## SiO2 on Si(111), Si atom (bonded to 1 H at 1.47 Å and 3 O at 1.63 to 1.65 Å; 1.6 Å from the defect's centre; 2.6 Å into the amorphous SiO2 from the interface) at an O dangling bond (backed by one Si) (charge +1; 4.2 Å into the amorphous SiO2 from the interface) in a stack
HSE06 ΔSCF results
remark: atoms' shifts narrowly missed their lab check; one small model of the interface; atoms move off their sites; the defect has rebonded away from its first site; the frozen core made Si's shifts 12% too large in test molecules; not converged with the cell's size
Si 2p core-level shift relative to the same atom in the defect-free structure: 1.68 eV

## SiO2 on the polar planes of GaN, Si atom (bonded to 3 O at 1.63 to 1.65 Å and 1 Si at 2.36 Å; 1.5 Å from the defect's centre; 4.3 Å into the amorphous SiO2 from the interface at the N face (000-1) of GaN) at an O vacancy (charge 0; 4.1 Å into the amorphous SiO2 from the interface at the N face (000-1) of GaN) in a stack
r²SCAN ΔSCF on HSE06 geometries results
remark: atoms' shifts narrowly missed their lab check; one small model of the interface; the frozen core made Si's shifts 12% too large in test molecules
Si 2p core-level shift relative to the same atom in the defect-free structure: -0.77 eV

## Si4O5N2 on (001) silicon, Si atom (bonded to 3 O at 1.59 to 1.78 Å and 1 Si at 2.32 Å; 1.7 Å from the defect's centre; 0.9 Å into the amorphous Si4O5N2 from the interface) at an N vacancy (charge +1; 1.9 Å into the amorphous Si4O5N2 from the interface) in a stack
PBEsol ΔSCF on HSE06 geometries results
remark: atoms' shifts narrowly missed their lab check; one small model of the interface; atoms move off their sites; the frozen core made Si's shifts 12% too large in test molecules
Si 2p core-level shift relative to the same atom in the defect-free structure: 1.29 eV
initial-state contribution to the Si 2p core-level shift relative to the same atom without the defect: 1.26 eV
ΔE_B^final(Si 2p), screening term only, vs. the same atom without the defect: 0.03 eV

## Si3N4 on the polar faces of GaN, Si atom (bonded to 4 N at 1.72 to 1.82 Å; 3.0 Å from the defect's centre; 4.1 Å into the amorphous Si3N4 from the interface at the Ga face (0001) of GaN) at an N vacancy (charge +3; 5.1 Å into the amorphous Si3N4 from the interface at the Ga face (0001) of GaN) in a stack
r²SCAN ΔSCF on HSE06 geometries results
remark: atoms' shifts narrowly missed their lab check; one small model of the interface; includes a wider rearrangement of the stack; a lower structure may be missing; the frozen core made Si's shifts 12% too large in test molecules
Si 2p core-level shift relative to the same atom in the defect-free structure: 1.55 eV

## 4H-SiC with SiO2 films on its polar faces, Si atom (bonded to 3 O at 1.60 to 1.65 Å and 1 Cl at 2.01 Å; bonded to the added Cl; 4.6 Å into the amorphous SiO2 from the interface at the Si face (0001) of 4H-SiC) at a Si dangling bond (backed by three O) with added Cl (charge 0; 5.0 Å into the amorphous SiO2 from the interface at the Si face (0001) of 4H-SiC) in a stack
HSE06 ΔSCF results
remark: atoms' shifts narrowly missed their lab check; one small model of the interface; the frozen core made Si's shifts 12% too large in test molecules
Si 2p core-level shift relative to the same atom in the defect-free structure: 0.72 eV

## 4H-SiC [P63mc], Sc on Si's site, 4H polytype, charge -1, on the Si site with 4 C at 1.88 to 1.89 Å, atom: Si with 4 C at 1.82 to 1.90 Å, 3.1 Å from the defect
HSE06 ΔSCF on r²SCAN geometries results
remark: such values missed their lab check; the frozen core may make Si's shifts 10 to 20% too large
Si 2p BE shift referenced to the same crystallographic site in the pristine host: -0.50 eV
Si 2p binding energy minus its site-averaged value in the defect-free lattice: -0.52 eV

## HfO2/SiO2/Si0.75Ge0.25(001) (channel strained to Si), Si atom (bonded to 1 H at 1.48 Å, 2 Si at 2.35 Å and 1 Ge at 2.39 Å; bonded to the added H; 1.6 Å into the Si0.75Ge0.25 from the Si0.75Ge0.25/SiO2 interface at the channel's upper face) at a Si vacancy with added 2 H (charge -1; spin moment 1 μB; 2.5 Å into the Si0.75Ge0.25 from the Si0.75Ge0.25/SiO2 interface at the channel's upper face) in a stack
HSE06 ΔSCF results
remark: atoms' shifts narrowly missed their lab check; one small model of the interface; the alloy is an ordered stand-in; the mean of any spin-split line; the frozen core made Si's shifts 12% too large in test molecules
Si 2p core-level shift relative to the same atom in the defect-free structure: -0.40 eV

## SiO2 on Si0.5Ge0.5(001) strained to Si, Si atom (bonded to 1 H at 1.46 Å and 3 O at 1.63 to 1.65 Å; bonded to the added H; 2.0 Å into the amorphous SiO2 from the interface) at interstitial H (charge -1; 2.0 Å into the amorphous SiO2 from the interface) in a stack
r²SCAN ΔSCF on HSE06 geometries results
remark: atoms' shifts narrowly missed their lab check; one small model of the interface; the alloy is an ordered stand-in; the frozen core made Si's shifts 12% too large in test molecules
Si 2p core-level shift relative to the same atom in the defect-free structure: -0.38 eV

## orthorhombic Hf0.5Zr0.5O2(100) film on an amorphous SiO2 substrate, Si atom (bonded to 3 O at 1.61 to 1.65 Å and 1 Si at 2.38 Å; 1.4 Å from the defect's centre; 5.1 Å into the amorphous SiO2 from the interface) at an O vacancy (charge 0; 5.7 Å into the amorphous SiO2 from the interface) in a stack
PBEsol ΔSCF on HSE06 geometries results
remark: atoms' shifts narrowly missed their lab check; one small model of the interface; the alloy is an ordered stand-in; the frozen core made Si's shifts 12% too large in test molecules
Si 2p core-level shift relative to the same atom in the defect-free structure: -0.74 eV
initial-state contribution to the Si 2p core-level shift relative to the same atom without the defect: -0.31 eV
ΔE_B^final(Si 2p), screening term only, vs. the same atom without the defect: -0.43 eV

## diamond cubic Si, substitutional Pt adjacent to substitutional Sb (Pt_Si–Sb_Si), charge +1, atom: Si with 1 Pt at 2.34 Å and 3 Si at 2.35 to 2.38 Å, 2.3 Å from the defect
HSE06 ΔSCF on r²SCAN geometries results
remark: such values missed their lab check; one k-point can split like atoms by about 0.3 eV; the frozen core may make Si's shifts 10 to 20% too large
Si 2p binding energy shift with respect to the pristine bulk: 0.58 eV

## Si2N2O on (001) silicon, Si atom (bonded to 1 F at 1.61 Å and 3 Si at 2.36 to 2.44 Å; bonded to the added F; 1.1 Å into the Si from the interface) at a Si dangling bond (backed by three Si) with added F (charge 0; 0.3 Å into the Si from the interface) in a stack
HSE06 ΔSCF results
remark: atoms' shifts narrowly missed their lab check; one small model of the interface; the frozen core made Si's shifts 12% too large in test molecules
ΔE_B(Si 2p) referenced to the mean E_B inside the Si without the defect: 1.24 eV

## amorphous HfO2 on an amorphous SiO2 substrate, Si atom (bonded to 3 O at 1.67 to 1.71 Å; 2.2 Å from the defect's centre; 0.9 Å into the amorphous SiO2 from the interface) at an O vacancy with added 2 H (charge -2; 1.1 Å into the amorphous HfO2 from the interface) in a stack
r²SCAN ΔSCF on HSE06 geometries results
remark: atoms' shifts narrowly missed their lab check; one small model of the interface; the frozen core made Si's shifts 12% too large in test molecules
Si 2p core-level shift with respect to the mean binding energy in the interior of a-SiO2 without the defect: -2.33 eV

## SiO2 on Si3N4, Si atom (bonded to 4 N at 1.69 to 1.94 Å; 2.7 Å from the defect's centre; 6.4 Å into the amorphous Si3N4 from the other interface) at an N vacancy (charge +1; 6.2 Å into the amorphous Si3N4 from the interface) in a stack
HSE06 ΔSCF results
remark: atoms' shifts narrowly missed their lab check; one small model of the interface; the frozen core made Si's shifts 12% too large in test molecules
Si 2p core-level shift relative to the same atom in the defect-free structure: 0.85 eV

## Si3N4 on Si(001), Si atom (bonded to 4 Si at 2.30 to 2.48 Å; 3.5 Å from the defect's centre; 2.6 Å into the Si from the interface) at an N dangling bond (backed by two Si) with added H (charge +2; 0.1 Å into the amorphous Si3N4 from the interface) in a stack
HSE06 ΔSCF results
remark: atoms' shifts narrowly missed their lab check; one small model of the interface; includes a wider rearrangement of the stack; the frozen core made Si's shifts 12% too large in test molecules
ΔE_B(Si 2p) referenced to the mean E_B inside the Si without the defect: 0.75 eV

## SiO2 on Si0.75Ge0.25(110) pseudomorphic to Si, Si atom (bonded to 1 H at 1.51 Å, 1 O at 1.72 Å and 3 Si at 2.36 to 2.45 Å; bonded to the added H; 0.4 Å into the Si0.75Ge0.25 from the interface) at interstitial H (charge -1; 0.1 Å into the Si0.75Ge0.25 from the interface) in a stack
PBEsol ΔSCF on HSE06 geometries results
remark: atoms' shifts narrowly missed their lab check; one small model of the interface; the frozen core made Si's shifts 12% too large in test molecules
Si 2p core-level shift relative to the same atom in the defect-free structure: -0.81 eV
initial-state contribution to the Si 2p core-level shift relative to the same atom without the defect: -0.82 eV
ΔE_B^final(Si 2p), screening term only, vs. the same atom without the defect: 0.01 eV

## fully strained Si0.5Ge0.5 on Si(001), Si atom (bonded to 2 Si at 2.33 Å and 2 Ge at 2.38 to 2.39 Å; 2.7 Å from the defect's centre; 7.8 Å into the Si0.5Ge0.5 from the interface) at interstitial H (charge -1; 7.5 Å into the Si0.5Ge0.5 from the interface) in a stack
PBEsol ΔSCF on HSE06 geometries results
remark: atoms' shifts narrowly missed their lab check; one small model of the interface; the frozen core made Si's shifts 12% too large in test molecules
Si 2p CLS vs. the mean BE in the defect-free Si0.5Ge0.5 interior: -0.35 eV
initial-state contribution to the Si 2p core-level shift relative to the mean line position inside defect-free Si0.5Ge0.5: -0.32 eV
screening contribution to the Si 2p core-level shift, referenced to the average inside the Si0.5Ge0.5 without the defect: -0.03 eV

## Si3N4 on the polar planes of Al0.25Ga0.75N, Si atom (bonded to 4 N at 1.68 to 1.89 Å; 3.3 Å from the defect's centre; 5.0 Å into the amorphous Si3N4 from the interface at the N face (000-1) of Al0.25Ga0.75N) at an N vacancy (charge +3; 3.7 Å into the amorphous Si3N4 from the interface at the N face (000-1) of Al0.25Ga0.75N) in a stack
HSE06 ΔSCF results
remark: atoms' shifts narrowly missed their lab check; one small model of the interface; includes a wider rearrangement of the stack; atoms move off their sites; a bond of the stack has broken; the frozen core made Si's shifts 12% too large in test molecules
Si 2p core-level shift with respect to the mean binding energy in the interior of a-Si3N4 without the defect: 1.79 eV

## HfO2 on (001) silicon, Si atom (bonded to 3 Si at 2.35 to 2.43 Å and 1 Hf at 3.15 Å; 0.0 Å from the defect's centre; 0.3 Å into the Si from the interface) at a Si dangling bond (backed by three Si) (charge -1; 0.3 Å into the Si from the interface) in a stack
PBEsol ΔSCF on HSE06 geometries results
remark: atoms' shifts narrowly missed their lab check; one small model of the interface; the frozen core made Si's shifts 12% too large in test molecules
ΔE_B(Si 2p) referenced to the mean E_B inside the Si without the defect: -0.76 eV
initial-state part of ΔE_B(Si 2p) w.r.t. the mean E_B of interior sites in the Si with the defect absent: -0.65 eV
final-state shift ΔE_FS(Si 2p) from the mean line inside defect-free Si: -0.11 eV

## Hf0.5Zr0.5O2 on Si(001) with an interfacial SiO2 layer, Si atom (bonded to 1 O at 1.65 Å and 3 Si at 2.37 to 2.49 Å; 1.3 Å from the defect's centre; 0.4 Å into the Si from the Si/SiO2 interface at the channel's upper face) at an O vacancy (charge 0; 0.1 Å into the amorphous SiO2 from the Si/SiO2 interface at the channel's upper face) in a stack
HSE06 ΔSCF results
remark: atoms' shifts narrowly missed their lab check; one small model of the interface; the frozen core made Si's shifts 12% too large in test molecules
ΔE_B(Si 2p) referenced to the mean E_B inside the Si without the defect: 1.19 eV

## fully strained Si0.75Ge0.25 on Si(001), Si atom (bonded to 3 Si at 2.36 to 2.43 Å; 2.1 Å from the defect's centre; 7.5 Å into the Si from the other interface) at a Si vacancy (charge -2; 7.5 Å into the Si from the interface) in a stack
HSE06 ΔSCF results
remark: atoms' shifts narrowly missed their lab check; one small model of the interface; the frozen core made Si's shifts 12% too large in test molecules; includes this model's interface dipole
Si 2p CLS vs. the mean BE in the defect-free Si0.75Ge0.25 interior: -0.94 eV

## ZrO2 on Si(001) with an interfacial SiO2 layer, Si atom (bonded to 4 Si at 2.35 Å; 2.7 Å from the defect's centre; 7.1 Å into the Si from the Si/SiO2 interface at the channel's lower face) at interstitial H (charge -1; 7.4 Å into the Si from the Si/SiO2 interface at the channel's lower face) in a stack
HSE06 ΔSCF results
remark: atoms' shifts narrowly missed their lab check; one small model of the interface; the frozen core made Si's shifts 12% too large in test molecules
ΔE_B(Si 2p) referenced to the mean E_B inside the Si without the defect: -0.45 eV